Computed values

Sn2Cd3S3Se2 (space group R3m, rhombohedral)
functional: GGA-PBEsol
hole mass (harmonic mean over directions): 1.100 m_e

calcium hexafluorosilicate (CaSiF6) (space group R-3, rhombohedral)
functional: r²SCAN
remark: doubtful: it relaxed to a cell whose proportions differ from the given one's by over 8%
hole mass (harmonic mean over directions): 8.472 m_e